First-principles data

DFT-PBEsol gives Cl substituting for Te in stannite Cu2HgSiTe4 (I-42m) (1 in 16) (remark: doubtful: the moment doesn't fit the electron count, so bands are partly filled on this k-mesh) a total spin moment per cell of 0.778 Bohr magnetons and a maximum local spin moment of 0.197 Bohr magnetons. vdW-DF-cx predicts that the neutral point defect Vac_Zr in ZrVO₄ (P2/c, No. 13) (24-atom cell) has a total spin moment per cell of 0.000 Bohr magnetons and a maximum local spin moment of 0.000 Bohr magnetons. DFT-r2SCAN predicts that Gd substituting for Ta (site 1 of 2) in BiTaO4 (P-1) (1 in 4) has a total spin moment per cell of 7 Bohr magnetons and a maximum local spin moment of 6.885 Bohr magnetons. DFT-r2SCAN gives Cu substituting for Hg in HgCN2 (P21/c) (1 in 8) a total spin moment per cell of 1 Bohr magnetons and a maximum local spin moment of 0.568 Bohr magnetons. DFT-PBEsol predicts that a neutral F vacancy (site 3 of 3) in CsSc2F7 (Cmmm) (30-atom cell) has a total spin moment per cell of 1 Bohr magnetons and a maximum local spin moment of 0.133 Bohr magnetons. GAM gives S substituting for N (6-fold site) in Sr2BN2F (Pnma) (1 in 16) a total spin moment per cell of 0.999 Bohr magnetons and a maximum local spin moment of 0.225 Bohr magnetons. DFT (LDA) predicts that the point defect Re_Sc in wolframite-type ScTaO₄ (1 in 4) has a total spin moment per cell of 2 Bohr magnetons and a maximum local spin moment of 1.439 Bohr magnetons. DFT-r2SCAN predicts that the neutral point defect Hᵢ in ordered Ga₀.₅Al₀.₅P₀.₂₅As₀.₇₅ (Pmm2, No. 25) (32-atom cell) has a total spin moment per cell of 0.989 Bohr magnetons and a maximum local spin moment of 0.082 Bohr magnetons. mTASK predicts that a neutral Zn vacancy (next to 4 S) in Cd3Zn3S4Se2 (P-4m2) (24-atom cell) (remark: doubtful: the moment doesn't fit the electron count, so bands are partly filled on this k-mesh) has a total spin moment per cell of 1.833 Bohr magnetons and a maximum local spin moment of 0.251 Bohr magnetons. N12 gives Li substituting for Na (site 1 of 2) in Na2MnSiO4 (Pc) (1 in 8) a total spin moment per cell of 20 Bohr magnetons and a maximum local spin moment of 4.342 Bohr magnetons. DFT-r2SCAN predicts that Ga substituting for Mg in geikielite (MgTiO3) (R-3) (1 in 8) has a total spin moment per cell of 1 Bohr magnetons and a maximum local spin moment of 0.110 Bohr magnetons. r²SCAN+rVV10 gives the neutral point defect V_Cs (14-fold site) in ordered CsSrAs₀.₅Sb₀.₅ (P4mm, No. 99) (24-atom cell) a total spin moment per cell of 0.918 Bohr magnetons and a maximum local spin moment of 0.123 Bohr magnetons. DFT-PBEsol gives the neutral point defect V_P in CsZn₄P₂As (P4/mmm, No. 123) (32-atom cell) (remark: doubtful: the moment doesn't fit the electron count, so bands are partly filled on this k-mesh) a total spin moment per cell of 0.778 Bohr magnetons and a maximum local spin moment of 0.052 Bohr magnetons. DFT-r2SCAN gives the point defect N_O (next to 3 Sn) in Mn₂Sn₃O₈ (C2/m, No. 12) (1 in 16) a total spin moment per cell of 19 Bohr magnetons and a maximum local spin moment of 4.245 Bohr magnetons. r²SCAN+rVV10 predicts that the neutral point defect Reᵢ in PbReF₆ (R-3, No. 148) (32-atom cell) (remark: doubtful) has a total spin moment per cell of 9 Bohr magnetons and a maximum local spin moment of 1.751 Bohr magnetons. DFT-PBEsol gives Ge substituting for Se in rock-salt MgSe (Fm-3m) (1 in 27) a total spin moment per cell of 2 Bohr magnetons and a maximum local spin moment of 0.693 Bohr magnetons. DFT-PBEsol predicts that Ba₃Mn₃Zn₃Se₈S (C2/m, No. 12) (close pair) (remark: not the ground state) has a total spin moment per cell of 30 Bohr magnetons, a maximum local spin moment of 4.430 Bohr magnetons and a pair interaction energy E_int (negative values indicate attraction) of -0.013 eV. DFT (LDA) gives the point defect Pb_Li (site 2 of 3) in Li₃NbO₄ (P2/c, No. 13) (1 in 12) a total spin moment per cell of 1 Bohr magnetons and a maximum local spin moment of 0.576 Bohr magnetons. SCAN+rVV10 gives Ga substituting for Co in CoPtF6 (R-3) (1 in 4) (remark: doubtful: the moment doesn't fit the electron count, so bands are partly filled on this k-mesh) a total spin moment per cell of 8.982 Bohr magnetons and a maximum local spin moment of 2.739 Bohr magnetons. DFT-HSE06 predicts that Cd substituting for Sc (site 2 of 2) in Y2Sc4InN7 (R-3m) (1 in 12) (remark: doubtful) has a total spin moment per cell of 0.500 Bohr magnetons and a maximum local spin moment of 0.042 Bohr magnetons. TM predicts that the neutral point defect V_Bi (site 2 of 2) in TiBi₂FeO₆ (R3, No. 146) (30-atom cell) (remark: doubtful) has a total spin moment per cell of 1 Bohr magnetons and a maximum local spin moment of 1.032 Bohr magnetons. mBJ predicts that the point defect C_N (next to 4 Hf and 1 N) in Hf₂N₂O (C2/m, No. 12) (8.33% C) has a total spin moment per cell of 1 Bohr magnetons and a maximum local spin moment of 0.300 Bohr magnetons. r²SCAN+rVV10 predicts that the point defect O_N in BZrN₂Cl (I-4m2, No. 119) (1 in 10) has a total spin moment per cell of 1 Bohr magnetons and a maximum local spin moment of 0.275 Bohr magnetons. DFT-r2SCAN predicts that the point defect Mn_Co in RhCoZnSn (F-43m, No. 216) (12.5% Mn) (remark: doubtful) has a total spin moment per cell of 11.72 Bohr magnetons.